## reaction C2H4* + O* → CH2CH* + OH* on the Ru(10-15) surface
harmonic transition-state theory on optB88-vdW//rev-vdW-DF2 results
remark: the same calculation in rev-vdW-DF2 missed its lab check on barriers
log10 of the forward rate constant in s⁻¹ (200 °C, per site at unit coverages): -4.0
log10 of the forward rate constant in s⁻¹ (300 °C, per site at unit coverages): -1.0
log10 of the forward rate constant in s⁻¹ (400 °C, per site at unit coverages): 1.1
log10 of the backward rate constant in s⁻¹ (300 °C, per site at unit coverages): 2.5

## loss of one H atom from adsorbed CH2CH to the Mo(111) surface, leaving C2H2* and H*
harmonic transition-state theory on optB88-vdW//rev-vdW-DF2 results
remark: the same calculation in rev-vdW-DF2 missed its lab check on barriers
log10 of the forward rate constant in s⁻¹ (200 °C): 10.2
log10 of the forward rate constant in s⁻¹ (300 °C): 10.6
log10 of the forward rate constant in s⁻¹ (400 °C): 11.0
log10 of the backward rate constant in s⁻¹ (300 °C, per site at unit coverages): 3.6